Simulation summary

crystal & symmetry & method & result & expt. \\
\hline
K$_{3}$TiBr$_{6}$ & P2$_{1}$/c & r²SCAN+U+rVV10 shifted to the HSE06 gap & refractive index extrapolated to infinite wavelength 1.77; ε$_{∞}$ 3.13; real part of the complex refractive index at 589 nm 1.82; static electronic birefringence 0.015; birefringence (λ = 589 nm) 0.019; V$_{d}$ 19 & - \\
YScCr2O6 & R3 & r²SCAN+U shifted to the HSE06 gap & refractive index extrapolated to infinite wavelength 2.10; ε$_{∞}$ 4.39; real part of the complex refractive index at 589 nm 2.14; static electronic birefringence 0.041; birefringence (λ = 589 nm) 0.043; V$_{d}$ 34 & - \\
Lu5Os2O12 & C2/m & r²SCAN shifted to the HSE06 gap & refractive index extrapolated to infinite wavelength 2.35; ε$_{∞}$ 5.51; real part of the complex refractive index at 589 nm 2.24; static electronic birefringence 0.447; birefringence (λ = 589 nm) 0.226; direct absorption onset at α = 1 μm⁻¹ 1.49 eV & - \\
Tl$_{2}$TaBr$_{4}$Cl$_{2}$ & C2/m & r²SCAN+rVV10 shifted to the HSE06 gap & refractive index extrapolated to infinite wavelength 2.19; ε$_{∞}$ 4.78; real part of the complex refractive index at 589 nm 2.24; static electronic birefringence 0.031; birefringence (λ = 589 nm) 0.250; direct absorption onset at α = 1 μm⁻¹ 1.64 eV & - \\
Bi4GeTe6S & P-3m1 & r²SCAN+rVV10 shifted to the HSE06 gap & refractive index extrapolated to infinite wavelength 5.01; ε$_{∞}$ 25.1; real part of the complex refractive index at 589 nm 6.88; static electronic birefringence 0.295; birefringence (λ = 589 nm) 2.036; direct absorption onset at α = 1 μm⁻¹ 0.98 eV & - \\
alpha-MnCl$_{2}$·4H$_{2}$O & - & r²SCAN+U+rVV10 shifted to the HSE06 gap & refractive index extrapolated to infinite wavelength 1.61; ε$_{∞}$ 2.60; real part of the complex refractive index at 589 nm 1.63; static electronic birefringence 0.051; birefringence (λ = 589 nm) 0.054; V$_{d}$ 54 & refractive index = 1.575 (monoclinic, at 589 nm, anisotropic crystal) \\
Cs$_{2}$Tl$_{2}$Se$_{3}$ & C2/m & r²SCAN+rVV10 shifted to the HSE06 gap & refractive index extrapolated to infinite wavelength 3.27; ε$_{∞}$ 10.7; static electronic birefringence 2.203; birefringence (λ = 589 nm) 3.087; direct absorption onset at α = 1 μm⁻¹ 0.87 eV; computed absorption edge offset above E$_{g}$ 0.26 eV & - \\
KBC$_{9}$N$_{3}$F$_{5}$ & P2$_{1}$/c & r²SCAN shifted to the HSE06 gap & refractive index extrapolated to infinite wavelength 1.59; ε$_{∞}$ 2.54; real part of the complex refractive index at 589 nm 1.62; static electronic birefringence 0.172; birefringence (λ = 589 nm) 0.189; V$_{d}$ 32 & - \\
LiSr$_{2}$BiS$_{4}$ & Imma & r²SCAN shifted to the HSE06 gap + spin-orbit coupling & refractive index extrapolated to infinite wavelength 2.59; ε$_{∞}$ 6.71; real part of the complex refractive index at 589 nm 2.99; static electronic birefringence 0.135; birefringence (λ = 589 nm) 0.316; direct absorption onset at α = 1 μm⁻¹ 2.19 eV & - \\
SrCo(SO4)2 & R-3 & r²SCAN+U shifted to the HSE06 gap & refractive index extrapolated to infinite wavelength 1.70; ε$_{∞}$ 2.88; real part of the complex refractive index at 589 nm 1.71; static electronic birefringence 0.018; birefringence (λ = 589 nm) 0.018; V$_{d}$ 70 & - \\
K2LiSrCl5 & Cmc21 & r²SCAN+rVV10 shifted to the HSE06 gap & refractive index extrapolated to infinite wavelength 1.62; ε$_{∞}$ 2.62; real part of the complex refractive index at 589 nm 1.64; static electronic birefringence 0.011; birefringence (λ = 589 nm) 0.011; V$_{d}$ 51 & - \\
BaBiTaO$_{6}$ & P$\bar{3}$1c & r²SCAN shifted to the HSE06 gap & refractive index extrapolated to infinite wavelength 2.02; ε$_{∞}$ 4.09; real part of the complex refractive index at 589 nm 2.11; static electronic birefringence 0.177; birefringence (λ = 589 nm) 0.224; V$_{d}$ 15 & - \\
Sr$_{2}$SnSe$_{3}$F$_{2}$ & Pnma & r²SCAN shifted to the HSE06 gap & refractive index extrapolated to infinite wavelength 2.27; ε$_{∞}$ 5.17; real part of the complex refractive index at 589 nm 2.43; static electronic birefringence 0.144; birefringence (λ = 589 nm) 0.181; direct absorption onset at α = 1 μm⁻¹ 2.51 eV & - \\
Ca$_{2}$Cr$_{2}$O$_{7}$ & P$\bar{1}$ & r²SCAN+U shifted to the HSE06 gap & refractive index extrapolated to infinite wavelength 2.11; ε$_{∞}$ 4.46; real part of the complex refractive index at 589 nm 2.15; static electronic birefringence 0.165; birefringence (λ = 589 nm) 0.299; direct absorption onset at α = 1 μm⁻¹ 1.93 eV & - \\
CsNaSeO$_{4}$ & P6$_{3}$ & r²SCAN shifted to the HSE06 gap & refractive index extrapolated to infinite wavelength 1.55; ε$_{∞}$ 2.40; real part of the complex refractive index at 589 nm 1.56; static electronic birefringence 0.005; birefringence (λ = 589 nm) 0.005; V$_{d}$ 57 & - \\
GeSb2Te4 & R3m & r²SCAN+rVV10 shifted to the HSE06 gap & refractive index extrapolated to infinite wavelength 6.34; ε$_{∞}$ 40.2; real part of the complex refractive index at 589 nm 5.31; static electronic birefringence 0.693; birefringence (λ = 589 nm) 1.630; direct absorption onset at α = 1 μm⁻¹ 0.46 eV & GeSb2Te4 (amorphous): refractive index = 4.1 (film, at 650 nm) \\
Pb$_{2}$TmSbO$_{6}$ & C2/m & r²SCAN shifted to the HSE06 gap & refractive index extrapolated to infinite wavelength 2.25; ε$_{∞}$ 5.08; real part of the complex refractive index at 589 nm 2.33; static electronic birefringence 0.012; birefringence (λ = 589 nm) 0.012; V$_{d}$ 22 & - \\
La$_{2}$GeO$_{2}$S$_{3}$ & Pnma & r²SCAN shifted to the HSE06 gap & refractive index extrapolated to infinite wavelength 2.32; ε$_{∞}$ 5.40; real part of the complex refractive index at 589 nm 2.41; static electronic birefringence 0.116; birefringence (λ = 589 nm) 0.141; V$_{d}$ 20 & - \\
CuSnBr$_{3}$ & C2/m & r²SCAN+rVV10 shifted to the HSE06 gap & refractive index extrapolated to infinite wavelength 2.22; ε$_{∞}$ 4.91; real part of the complex refractive index at 589 nm 2.33; static electronic birefringence 0.166; birefringence (λ = 589 nm) 0.206; direct absorption onset at α = 1 μm⁻¹ 3.09 eV & - \\
KErTe2 & R-3m & r²SCAN+rVV10 shifted to the HSE06 gap & refractive index extrapolated to infinite wavelength 2.47; ε$_{∞}$ 6.13; real part of the complex refractive index at 589 nm 2.73; static electronic birefringence 0.163; birefringence (λ = 589 nm) 0.277; direct absorption onset at α = 1 μm⁻¹ 3.08 eV & - \\
Ba$_{3}$Sr$_{9}$Al$_{4}$O$_{16}$F$_{4}$ & P422 & r²SCAN shifted to the HSE06 gap & refractive index extrapolated to infinite wavelength 1.77; ε$_{∞}$ 3.15; real part of the complex refractive index at 589 nm 1.80; static electronic birefringence 0.015; birefringence (λ = 589 nm) 0.017; V$_{d}$ 52 & - \\
K$_{2}$CuPdF$_{6}$ & I4/mmm & r²SCAN shifted to the HSE06 gap & refractive index extrapolated to infinite wavelength 1.77; ε$_{∞}$ 3.14; real part of the complex refractive index at 589 nm 1.86; static electronic birefringence 0.057; birefringence (λ = 589 nm) 0.074; V$_{d}$ 11 & - \\
Li$_{3}$NdHo$_{2}$Se$_{6}$ & C2/m & r²SCAN shifted to the HSE06 gap & refractive index extrapolated to infinite wavelength 2.47; ε$_{∞}$ 6.12; real part of the complex refractive index at 589 nm 2.65; static electronic birefringence 0.112; birefringence (λ = 589 nm) 0.152; direct absorption onset at α = 1 μm⁻¹ 3.39 eV & - \\
Cs2CeAg2Te4 & C2/m & r²SCAN+rVV10 shifted to the HSE06 gap & refractive index extrapolated to infinite wavelength 2.75; ε$_{∞}$ 7.59; real part of the complex refractive index at 589 nm 2.81; static electronic birefringence 0.438; birefringence (λ = 589 nm) 0.181; direct absorption onset at α = 1 μm⁻¹ 1.11 eV & - \\
Na$_{2}$LuF$_{6}$ & P1 & r²SCAN shifted to the HSE06 gap & refractive index extrapolated to infinite wavelength 1.73; ε$_{∞}$ 3.01; real part of the complex refractive index at 589 nm 2.02; static electronic birefringence 0.685; birefringence (λ = 589 nm) 1.249; direct absorption onset at α = 1 μm⁻¹ 2.46 eV & - \\
TlRu(PO$_{4}$)$_{2}$ & R$\bar{3}$ & r²SCAN shifted to the HSE06 gap & refractive index extrapolated to infinite wavelength 2.33; ε$_{∞}$ 5.44; real part of the complex refractive index at 589 nm 2.61; static electronic birefringence 0.057; birefringence (λ = 589 nm) 0.465; direct absorption onset at α = 1 μm⁻¹ 1.40 eV & - \\
Hg$_{3}$As$_{2}$Br$_{2}$ & P$\bar{1}$ & r²SCAN+rVV10 shifted to the HSE06 gap & refractive index extrapolated to infinite wavelength 2.91; ε$_{∞}$ 8.46; real part of the complex refractive index at 589 nm 3.46; static electronic birefringence 0.427; birefringence (λ = 589 nm) 0.725; direct absorption onset at α = 1 μm⁻¹ 1.90 eV & - \\
Cs2K2HgBi2 & R-3m & r²SCAN shifted to the HSE06 gap + spin-orbit coupling & refractive index extrapolated to infinite wavelength 2.60; ε$_{∞}$ 6.76; real part of the complex refractive index at 589 nm 3.25; static electronic birefringence 0.808; birefringence (λ = 589 nm) 1.690; direct absorption onset at α = 1 μm⁻¹ 1.22 eV & - \\
WMoSe3S & P-6m2 & r²SCAN+rVV10 shifted to the HSE06 gap & refractive index extrapolated to infinite wavelength 3.52; ε$_{∞}$ 12.4; real part of the complex refractive index at 589 nm 4.39; static electronic birefringence 0.735; birefringence (λ = 589 nm) 1.545; direct absorption onset at α = 1 μm⁻¹ 1.85 eV & - \\
K$_{3}$P$_{11}$ & Pbcn & r²SCAN+rVV10 shifted to the HSE06 gap & refractive index extrapolated to infinite wavelength 2.42; ε$_{∞}$ 5.86; real part of the complex refractive index at 589 nm 2.60; static electronic birefringence 0.163; birefringence (λ = 589 nm) 0.204; direct absorption onset at α = 1 μm⁻¹ 2.80 eV & - \\
Cs$_{2}$ZrW$_{3}$O$_{12}$ & C2 & r²SCAN shifted to the HSE06 gap & refractive index extrapolated to infinite wavelength 2.04; ε$_{∞}$ 4.17; real part of the complex refractive index at 589 nm 2.10; static electronic birefringence 0.096; birefringence (λ = 589 nm) 0.109; V$_{d}$ 24 & - \\
RbPaAs2 & R-3m & r²SCAN+rVV10 shifted to the HSE06 gap & refractive index extrapolated to infinite wavelength 3.02; ε$_{∞}$ 9.13; real part of the complex refractive index at 589 nm 4.72; static electronic birefringence 0.684; birefringence (λ = 589 nm) 2.205; direct absorption onset at α = 1 μm⁻¹ 2.00 eV & - \\